* AlLiB₂O₅ in C2/c: DFT (r2SCAN) electric field gradient (EFG) Vzz at aluminum nuclei -1.32 ×10²¹ V/m², asymmetry parameter of the electric field gradient at Al 0.94, magnitude of CQ(Al) 4.66 MHz, frequency of the uppermost Al NQR line 1.24 MHz
* NbRb₃Te₂Se₂ in Fmm2: r²SCAN+rVV10 shifted to the HSE06 gap refractive index n along [100] at λ = 589 nm 2.52, index of refraction along b at a wavelength of 589 nm 2.88, real part of the refractive index for E ∥ c at 589 nm 2.55
* Au₂Rh₂Ba₅ in Cmce: DFT (r2SCAN) calculated band gap including spin-orbit coupling 0.00 eV
* In₄Mg₃ in Cmmm: DFT (r2SCAN) ε1 at 633 nm -31, Im(ε) at 633 nm 22